Calculated properties

At the PBE level, the (110) facet of InN in F-43m (3.5 Å thin film) shows an ionization energy of 5.40 eV.

At the PBE+D3(BJ) level, a nanosheet of In6Te2Se3S in Cm (thickness 1 layer) shows an ionization energy of 5.81 eV.

Measurements on AlSb (phase not stated) find an ionisation energy of 5.22 eV (photothreshold). According to RPBE, the (11-20) facet of wurtzite AlSb (8.7 Å thin film) has an ionization energy of 4.97 eV.

At the LDA level, the (0001) facet of α-Ga2O3 in R-3c (6.7 Å thin film) shows an ionization energy of 7.29 eV.

At the rev-vdW-DF2 level, a nanosheet of Sn2SSe3 in Pc (thickness 1 layer) (remark: doubtful) shows an ionization energy of 6.21 eV.

At the PBEsol level, the (110) facet of thortveitite-type In2Si2O7 (15.7 Å thin film) shows an ionization energy of 7.16 eV.

At the vdW-DF-cx level, the (11-20) facet of MgS2 in R-3m (9.8 Å thin film) shows an ionization energy of 4.89 eV.

At the PBEsol+D3 level, a nanosheet of CdPSe3 in R-3 (2L) shows an ionization energy of 5.57 eV.